Computed values

1. α-cristobalite SiO₂(101) bearing 4.9 F per nm², subsequently dosed with 4.9 HF per nm², recoil ejection of H from the surface, kick along the outward normal to the H atom and not to its ligands, which has 1 H-F bond to the surface or its ligands and lies 1.16 Å below the highest atom, 1.63 nm² cell at 0 K: RPBE on r2SCAN geometries (remark: not checked against measurements) vertical dissociation energy for removing a neutral hydrogen atom at fixed geometry 5.99 eV
2. gaseous FeF2, name: iron difluoride: G0W0@ωB97X-D3(BJ)//ωB97X-D3(BJ) (remark: not checked against measurements) BE of occupied level 13 (levels counted from the highest, degeneracies grouped) 35.9 eV
3. hexagonal Hf [P6₃/mmc], vacancy-mediated gold diffusion, on Hf's site, paired with a vacancy of Hf: r²SCAN magnetic moment of Au at the transition state 0 μB, saddle-point relaxation volume -11.1 Å³, d_min(Au-Hf) at the TS 2.70 Å
4. elementary step HCO* → CH* + O* on the Si-terminated (110) surface of Mo₃Si at a preadsorbed Si coverage of 17.7 nm⁻², 1.35 nm² cell: optB88-vdW//rev-vdW-DF2 (remark: the same calculation in rev-vdW-DF2 missed its lab check on clean surfaces' barriers; the surface itself rearranges; an adsorbed state may be short-lived; the search may have missed a lower arrangement of the layer) Ea,rev (from separately adsorbed products) 2.24 eV
5. ZnSe, Se vacancy, charge +2: PBEsol (remark: a lower structure may have been missed; this charge state may not be the stable one) distance of the 4 nearest-neighbour Zn atoms from the vacant lattice site 3.04 Å
6. ZnO, phosphorus substitutional on oxygen (PO), net spin 0 μB at charge +7 and 1 μB at charge +6: DD-r2SCAN (remark: it has rearranged away from the named sites; the same atoms are lower as another defect; an unsure charge correction; one vibration describes it poorly; such values missed their lab check) Huang–Rhys factor for lattice relaxation after the charge-state change +6 → +7, evaluated in charge state +7 75, effective phonon energy ħΩ in charge state +7, along the +7/+6 configuration coordinate 16 meV, effective phonon energy ħΩ in charge state +6, along the +7/+6 configuration coordinate 23 meV
7. otherwise hydrogen-terminated Si(001) 2x1 surface with rebonded SB-type steps, reaction BH3(g) → BH2* + H* (dissociative adsorption) at two neighbouring rebonded atoms at a step's foot (bare Ge and bare Ge), 4.73 nm² cell: rev-vdW-DF2//r2SCAN+rVV10 (remark: r2SCAN+rVV10 missed its lab check on barriers; a higher saddle may lie on the way; the saddle covers only a later part of the step; the saddle covers only part of the step) reverse barrier height Eb,rev 0.46 eV
8. c-In₂O₃, selenium substitutional on oxygen (SeO), charge +4, Se relaxed off the site, like an interstitial beside a vacancy, no free-carrier scattering: r2SCAN + T-matrix and Boltzmann transport (remark: this method missed its lab check on dopants that give free carriers; the defect's scattering is probably a little low) defect density required to reduce the lattice thermal conductivity by 10% at 300 K 7.7e+18 per cm³, defect density required to reduce the lattice thermal conductivity by 50% at 300 K 1.4e+20 per cm³
9. a-HfO₂-coated a-InGaZn₄O₇, O atom (bonded to 1 O at 1.29 Å and 1 Ga at 2.13 Å with an angle of 122°; 1.9 Å from the defect's centre; 1.8 Å into the amorphous InGaZn4O7 from the interface) at a Zn vacancy with added H (charge +2; spin moment 1 μB; 2.5 Å into the amorphous InGaZn4O7 from the interface) in a stack: HSE06 (remark: one small model of the interface; includes a wider rearrangement of the stack; atoms move off their sites; the passivant doesn't stay bonded at the defect) IAO partial charge on O in the ground state -0.17 e
10. a parallel bilayer of H-WTe2 on PtS2 sliding from AbC AbA to AbC BcB stacking, sites lettered from the bottom, anions in capitals, strained to a common lattice: optB86b-vdW (remark: not checked against measurements) lattice const. 3.535 Å, change in the vacuum-to-vacuum electric potential difference, top minus bottom -51.7 mV, out-of-plane 2D switchable polarisation (magnitude of ΔPz/2) 0.229 pC/m
11. amorphous Ga-Zn-O with Ga:Zn = 5:1, O atom (neighbours Ga at 1.81 Å (which has 4 O), Ga at 1.82 Å (4 O), Zn at 2.09 Å (4 O)), defect-free, quenched sample 8, 1 eV broadening, energy scale calibrated to ZnO's measured peak: r2SCAN with half a core hole (remark: not checked against measurements; a learned potential made the glass) maximum cross-section σ_max of the 1st of 3 O K-edge absorption peaks 1.05 Mb, O K-edge absorption cross section at the 2nd of 3 peaks 0.93 Mb, O K-edge NEXAFS cross section at the 3rd of 3 maxima 0.77 Mb
12. Br/Si(100)-(2×1) (two Br per dimer, one on each atom), one impact of a neutral 25 eV Cl atom, incident along the normal, aimed at a point 0.1 Å from the highest Si atom, on a line that passes 0.77 Å from Br 2.1 Å above the top and 0.10 Å from Si at the top, slab at 0 K, at the moment of the greatest force on the projectile: PBEsol on r2SCAN geometries (remark: not checked against measurements; one trajectory, not a mean) PE vs. resting slab + distant projectile 11.85 eV
13. W_Ni at the Σ5(210)[001] STGB in NiAl (CsCl structure), 1.36 solute atoms per nm²: LAK + Landauer transport (remark: the same calculation in r2SCAN missed its lab check on pure metals' clean boundaries; may not be converged) excess specific resistance relative to the clean boundary 0.239 fΩ m², Sharvin-corrected specific resistance 1.09 fΩ m², average reflection probability R 52.5 %, Landauer conductance per unit area 0.4816 ×10¹⁵ S/m²
14. trigonal Ni₂Al₃ [P-3m1], beryllium substitutional on aluminum (BeAl), the lowest of the inequivalent sites: r²SCAN Be Bader charge 1.45 e, local magnetic moment on Be 0 μB, defect relaxation volume -5.4 Å³, nearest Be–Ni separation 2.36 Å, nearest Be–Al separation 2.84 Å
15. rutile SnO2 [P42/mnm], Ta on Sn's site next to a vacancy of Sn, in its lowest form at each charge: HSE06 (remark: not checked against measurements) trap level Et − Ev (3−/2−) 2.10 eV, pressure coefficient of the energy separation from the VBM up to the (-2/-3) level 8 meV/GPa, d[EC − ε(-2/-3)]/dP 47 meV/GPa
16. H transfer to the surface (Si₃H₈* → SiH₃SiHSiH₃* + H*) on the Si-terminated (112) slab of tetragonal WSi₂ with a preadsorbed Br layer of 6.4 atoms nm⁻², 1.24 nm² cell: harmonic transition-state theory on RPBE//rev-vdW-DF2 (remark: the surface itself rearranges; the layer has a lower arrangement that the search missed; the layer rearranges into a higher form than its reference, and a lower one may exist; the reactant is unbound in this method, so this means little) base-10 logarithm of the forward reaction rate constant in s⁻¹ at 200 °C -9.7, base-10 logarithm of the forward reaction rate constant in s⁻¹ at 300 °C -6.0, base-10 logarithm of the forward reaction rate constant in s⁻¹ at 400 °C -3.5
17. Pbcn Hf₀.₅Zr₀.₅O₂ (011) slab in vacuum (8 cation layers), indexed on a 4.9 × 5.7 × 5.2 Å cell, Hf and Zr in alternate planes, with 3 H2O taken up on each face per 38 Å² cell: r2SCAN+rVV10 (remark: not checked against measurements; sensitive to the arrangement of H) effective coordination number (ECoN) of cation layer 1 from the higher-vacuum-level surface 5.6, effective coordination number (ECoN) of cation layer 2 from the higher-vacuum-level surface 5.7, effective coordination number (ECoN) of cation layer 3 from the higher-vacuum-level surface 5.8, effective coordination number (ECoN) of cation layer 4 from the higher-vacuum-level surface 5.8, effective coordination number (ECoN) of cation layer 5 from the higher-vacuum-level surface 5.8, effective coordination number (ECoN) of cation layer 6 from the higher-vacuum-level surface 5.8
18. extra Co atom in organosilicate glass (SiCOH), CH₂ bridge fraction 25%, charge 0, mean over cells' lowest sites: HSE06 on r2SCAN geometries (remark: not checked against measurements; the glass is a bond-switching model) insertion energy relative to an isolated Co atom -0.95 eV
19. single Nb adatom at a close-packed step of Ir(100): transition-state theory on r2SCAN+rVV10 (remark: this method missed its lab check on barriers; the prefactor is assumed, and may be tenfold off) per-path rate constant for interlayer exchange down the step at 25 °C 1.1e-09 s⁻¹, per-path rate constant for interlayer exchange down the step at 100 °C 2.2e-05 s⁻¹, per-path rate constant for interlayer exchange down the step at 250 °C 1.7 s⁻¹, per-path rate constant for interlayer exchange down the step at 400 °C 910 s⁻¹
20. 6-atom nickel nucleus on the clean TiC(100) surface, unreacted with the surface: RPBE (remark: the same calculation in r2SCAN+rVV10 missed its lab check; the program warned about an electronic state) energy of the heaped or upright form relative to the flat-lying form -0.02 eV
21. amorphous In-Zn-O with In:Zn = 1:1, O atom (of a hydroxyl; neighbours In at 2.26 Å (which has 5 O), In at 2.27 Å (6 O), In at 2.37 Å (6 O); H at 0.978 Å; 0.98 Å from the defect) at interstitial H (charge +1; as a hydroxyl; nearest metals In at 2.6 Å, In at 2.7 Å, In at 2.7 Å, In at 2.8 Å and In at 2.9 Å): LAK with a full core hole on r2SCAN geometries (remark: such values missed their lab check; a learned potential made the glass) change in oxygen K-edge X-ray absorption onset energy from that of the same atom without the defect 2.38 eV, O K-edge absorption centroid shift relative to the same atom without the defect 0.90 eV
22. reaction MoH2Cp2* → MoHCp2* + H* on Mo(321) precovered with 6.6 CO per nm², 1.67 nm² cell: r2SCAN+rVV10//rev-vdW-DF2 (remark: the same calculation in rev-vdW-DF2 missed its lab check on clean surfaces' barriers) ETS − E(gas-phase reactant) -3.31 eV, coverage-induced shift of the transition-state energy from its clean-surface value, both relative to the gas phase 1.70 eV
23. α-Al₂O₃ [R-3c], hafnium-lanthanum pair (HfAl–LaAl), in its lowest form at each charge: r²SCAN (remark: the supercell may bias an open shell's anisotropy; not checked against measurements) dE_f/dε for biaxial strain in the (001) plane, tension positive, q = 0 -998 meV/%, strain coefficient of the formation energy for uniaxial stress along [100], tension positive, charge state q = 0 -352 meV/%
24. β-Ga2O3 [C2/m], C on O's site next to Ge on Ga's site, charge 0, spin 1/2, on the Ga site with 4 O at a mean 1.84 Å and the O site with 3 Ga at a mean 1.87 Å, about C1 symmetry, nucleus: Ga with 3 O at 1.85 to 1.90 Å and 1 C at 1.89 Å, 1.89 Å from the atom with the most spin: PBEsol on HSE06 geometries (remark: the isotropic part lacks core polarization) gallium-69 contact hyperfine constant -154 MHz, Ga-69 dipolar hyperfine constant A_dip (A∥ = A_iso + 2A_dip) 5.30 MHz